## SnTaNbO6 in Cm, -1% biaxial strain in the (001) plane
LDA results
cell volume per atom: 14 Å³/atom

## Nb₃MoS₈ in #160, -1.5% equibiaxial strain in (0001)
HSE06+D3(BJ) results
calculated E_g: 0.0 eV

## rhombohedral perovskite BiAlO₃, +6.75% shear, axes [11̄00] and [112̄0]
r2SCAN results
average nearest-neighbor distance: 1.948 Å
shortest O–X distance (X in the first shell): 1.849 Å
maximum first-shell bond length around oxygen: 2.044 Å

## CaPtAl₂ in #160
MS2 results
calculated E_g: 0.0 eV

## HfZrLiZn in #99
WC results
DOS within ~0.2 eV of E_F: 0.978 states/eV per atom
mean Fermi velocity ⟨v_F⟩: 2.383 10⁵ m/s

## Ga₅Al₂P₄As₃ in #160
GFN1-xTB (tight binding) results
cell volume per atom: 23 Å³/atom

## Ge₄Si₃C in #6, -3.6% equibiaxial strain in (100), other strain components zero
r2SCAN results
average nearest-neighbor distance: 2.149 Å
shortest Si–X distance (X in the first shell): 1.970 Å
maximum first-shell bond length around silicon: 2.425 Å

## WMo₃Se₄Te₄ in #156, +3.38% shear, axes [11̄00] and [112̄0]
r2SCAN+D3(BJ) results
remark: without LO-TO splitting
highest optical phonon frequency at Γ: 343 1/cm

## LiMgHgBi in #216
PBEsol results
E_form: -0.4 eV atom⁻¹

## AgAuInAlS2Se2 in C2
HSE06 results
remark: doubtful: the cell and its end members may not have kept one structure
mixing energy relative to Au₂InAlS₂Se₂ and Ag₂InAlS₂Se₂ in the C2 structure: 11.89 meV atom⁻¹

## BaIrNiCu in #160, +1.6% equibiaxial strain in (0001)
BLYP results
calculated E_g: 0.0 eV

## Mg2AuRh in P4/mmm
PBEsol results
DOS within ~0.2 eV of E_F: 0.272 states/eV per atom
shear modulus (VRH average): 46.32 GPa
Hill-averaged Young's modulus: 122.4 GPa
c11: 179.7 GPa
c12: 60.93 GPa
c13: 104.4 GPa